formula & case & functional & remark & result \\
\hline
RuCp2 adsorbed on GaN(0001), with NH2 on three in four of the top Ga atoms and NH3 on the rest & adsorbed as the whole molecule, 0.95 per square nanometre & r2SCAN+rVV10 & the slab has an unscreened polarization field & surface distortion energy 0.01 eV; adsorbate deformation energy 0.00 eV; adsorbate-surface interaction energy E$_{int}$ at the adsorbed geometry -0.54 eV; change in nonlocal dispersion energy on adsorption -0.38 eV \\
interstitial Li in amorphous La$_{2}$O$_{3}$ & defect charge +1, E$_{F}$ at mid-gap, mean over cells (lowest-energy site in each) & r2SCAN+rVV10 on r2SCAN geometries & not checked against measurements; a learned potential made the glass; the glass settled further in some cells & formation energy with μ_Li = E(bulk Li) -1.98 eV; insertion energy relative to an isolated Li atom -3.60 eV \\
isolated neutral Na–Cs atom pair & lowest-energy electronic state found & scalar-relativistic r2SCAN & - & energy spacing of the two most stable electronic configurations identified at an interatomic distance of 1.6 Å 0.84 eV; energy spacing of the two most stable electronic configurations identified at an interatomic distance of 1.8 Å 0.76 eV; energy spacing of the two most stable electronic configurations identified at an interatomic distance of 2 Å 0.68 eV; energy spacing of the two most stable electronic configurations identified at an interatomic distance of 2.2 Å 0.63 eV; energy spacing of the two most stable electronic configurations identified at an interatomic distance of 2.4 Å 0.64 eV; energy spacing of the two most stable electronic configurations identified at an interatomic distance of 2.6 Å 0.68 eV \\
amorphous SiO$_{2}$ surface with an OH density of 4.1 nm⁻² & reaction O-H* + MoF6 → O-MoF5* + HF at a full inhibitor layer of ethanol (bound by EtOH + OH* → C2H5O* + H2O; 3.4 per nm²), in-plane cell area 1.45 nm², pressure of the gas 10 Pa & transition-state theory on rev-vdW-DF2//r2SCAN+rVV10 & not checked against measurements; one patch of a glass that a learned potential made; the slab has a lower form; with estimated vibrations & log10(k/s⁻¹) from the adsorbed state at 400 °C -0.4 \\